First-principles data

## Hf3Rh2Zn3 in P-62m
r²SCAN results
reflectance (450 nm): 53 %
reflectance (550 nm): 51 %
reflectance (633 nm): 59 %
reflectance (650 nm): 62 %

## D022-MgAl3
r²SCAN results
reflectance (450 nm): 88 %
reflectance (550 nm): 86 %
reflectance (633 nm): 84 %
reflectance (650 nm): 81 %

## AuBiSb2 in C2/m
r²SCAN+rVV10 results
reflectance (450 nm): 81 %
reflectance (550 nm): 83 %
reflectance (633 nm): 84 %
reflectance (650 nm): 84 %

## CaAu6Ga in P4/mmm
r²SCAN results
reflectance (450 nm): 52 %
reflectance (550 nm): 66 %
reflectance (633 nm): 72 %
reflectance (650 nm): 73 %

## AuTi3N2 in P6_3/mmc
r²SCAN results
reflectance (450 nm): 60 %
reflectance (550 nm): 56 %
reflectance (633 nm): 57 %
reflectance (650 nm): 57 %

## Sr2Pd6SnB in R-3m
r²SCAN results
reflectance (450 nm): 45 %
reflectance (550 nm): 57 %
reflectance (633 nm): 51 %
reflectance (650 nm): 50 %

## La3IrPd2 in Cmmm
r²SCAN results
reflectance (450 nm): 49 %
reflectance (550 nm): 53 %
reflectance (633 nm): 49 %
reflectance (650 nm): 49 %

## MgNiAs in P4/nmm
r²SCAN results
reflectance (450 nm): 35 %
reflectance (550 nm): 33 %
reflectance (633 nm): 29 %
reflectance (650 nm): 29 %

## Pd2RhS4 in Imma
r²SCAN results
reflectance (450 nm): 45 %
reflectance (550 nm): 46 %
reflectance (633 nm): 46 %
reflectance (650 nm): 47 %

## HoSe2 in P4/nmm
r²SCAN results
reflectance (450 nm): 17 %
reflectance (550 nm): 29 %
reflectance (633 nm): 51 %
reflectance (650 nm): 55 %

## Ni5S8 in F-43m
r²SCAN results
reflectance (450 nm): 49 %
reflectance (550 nm): 46 %
reflectance (633 nm): 53 %
reflectance (650 nm): 54 %

## Pd3Zn5 in Cmmm
r²SCAN results
reflectance (450 nm): 45 %
reflectance (550 nm): 59 %
reflectance (633 nm): 68 %
reflectance (650 nm): 70 %

## LaPtInGa2 in P4/nmm
r²SCAN results
reflectance (450 nm): 56 %
reflectance (550 nm): 60 %
reflectance (633 nm): 61 %
reflectance (650 nm): 61 %

## Ba4Au in Pm-3m
r²SCAN results
reflectance (450 nm): 54 %
reflectance (550 nm): 60 %
reflectance (633 nm): 67 %
reflectance (650 nm): 66 %

## Fe2Ni9Rh in P4/mmm
r²SCAN results
reflectance (450 nm): 69 %
reflectance (550 nm): 67 %
reflectance (633 nm): 68 %
reflectance (650 nm): 68 %

## CuAu2 in I4/mmm
r²SCAN results
reflectance (450 nm): 49 %
reflectance (550 nm): 60 %
reflectance (633 nm): 69 %
reflectance (650 nm): 73 %

## YNi4Al8 in I4/mmm
r²SCAN results
reflectance (450 nm): 52 %
reflectance (550 nm): 49 %
reflectance (633 nm): 49 %
reflectance (650 nm): 49 %

## BaSr5Zn6 in Cmmm
r²SCAN results
reflectance (450 nm): 63 %
reflectance (550 nm): 62 %
reflectance (633 nm): 61 %
reflectance (650 nm): 60 %

## CaNi2Zn10 in Fmmm
r²SCAN results
reflectance (450 nm): 66 %
reflectance (550 nm): 66 %
reflectance (633 nm): 66 %
reflectance (650 nm): 66 %

## LaPtAg in Pmma
r²SCAN results
reflectance (450 nm): 47 %
reflectance (550 nm): 45 %
reflectance (633 nm): 44 %
reflectance (650 nm): 45 %

## SrCaCuTe3 in Cmcm
r²SCAN+rVV10 results
reflectance (450 nm): 21 %
reflectance (550 nm): 16 %
reflectance (633 nm): 10 %
reflectance (650 nm): 9 %

## ordered LaPd2Ge0.5Si1.5 in P-4m2
r²SCAN results
reflectance (450 nm): 44 %
reflectance (550 nm): 46 %
reflectance (633 nm): 53 %
reflectance (650 nm): 54 %

## alpha-ThC2
r²SCAN results
reflectance (450 nm): 48 %
reflectance (550 nm): 70 %
reflectance (633 nm): 70 %
reflectance (650 nm): 70 %

## LaYZn2Ge2 in P6_3/mmc
r²SCAN results
reflectance (450 nm): 45 %
reflectance (550 nm): 51 %
reflectance (633 nm): 55 %
reflectance (650 nm): 55 %